Computed values

Within r2SCAN molecular dynamics, the recoil ejection of SiHO from the surface of 2×1 reconstructed Si0.5Ge0.5(100) surface, each dimer atom bearing one H, with O added at a density of 1.6 per square nanometre (E_kick = 10.34 eV away from the surface along its normal, on SiHO as a whole incl. bridging ligands, single run, 2 Si-Ge and 1 O-Si anchoring bonds, Si 1.36 Å below the topmost atom, 1.22 nm² cell, 0 K) is found to have a force pulling the SiHO back (at 93.61 fs) of 0.61 eV/Å and a force pulling the SiHO back (at 115.81 fs) of 0.35 eV/Å. Within r2SCAN, a Cr-for-Al substitution in tetragonal Ru2Al3 [#139] (lowest-energy inequivalent site) is found to have a Bader charge of Cr of 0.89 e, a magnetic moment of Cr of 2.48 μB, a relaxation volume of 0.3 Å³, a shortest Cr-Ru distance of 2.65 Å and a shortest Cr-Al distance of 2.76 Å.